Simulation summary

Formula; Space group; Case; Method; Result
YScRuAg; P4mm, #99; -; GGA-PBEsol; density of states within about 0.4 eV of the Fermi level 0.564 states/eV per atom
TaNb2MoS8; Cm, #8; neutral point defect Ta(Nb) (site 1 of 2), simulation box of 24 atoms; rVV10; density of states within about 0.4 eV of the Fermi level 0.601 states/eV per atom
Sc3Hf3MnBi2; P-62m; -; HISS; "density of states within about 0.4 eV of the Fermi level 0.452 states/eV per atom; spin polarisation near the Fermi level 43.20 %; largest spin moment on one atom 3.467 μB"
Mg3Y3CuZnGa; P3; neutral Y vacancy, 27-atom cell; WC; density of states within about 0.4 eV of the Fermi level 0.798 states/eV per atom